DFT results

Crystal & Symmetry & System & Theory & Remark & Result \\
\hline
Ca2N2F & C2/c & - & r2SCAN + SOC & The undoped crystal's own electrons and holes change the coefficient by 10 μV/K or more up to 10²¹ per cm³ at 300 K, up to 10²¹ at 600 K and up to 10²¹ at 900 K, and the second set's often at heavier doping and lower temperature too. Those values, of which some even have their sign reversed, hang on the overlap, and on giving electrons and holes the same relaxation time. r2SCAN can close a real gap. HSE06 gives these bands no gap & Seebeck coefficient S of the undoped material at 300 K -1 uV/K; Seebeck coefficient S of the undoped material at 600 K -2 uV/K; Seebeck coefficient S of the undoped material at 900 K -3 uV/K \\
Bi₄Ta₂O₁₁ & P1̄ & positive charge carriers (holes) & HSE06 + SOC & - & thermopower at 900 K for a doping level of 1e+18 cm⁻³ 783 uV/K; thermopower at 900 K for a doping level of 1e+19 cm⁻³ 585 uV/K; thermopower at 900 K for a doping level of 1e+20 cm⁻³ 386 uV/K; thermopower at 900 K for a doping level of 1e+21 cm⁻³ 187 uV/K \\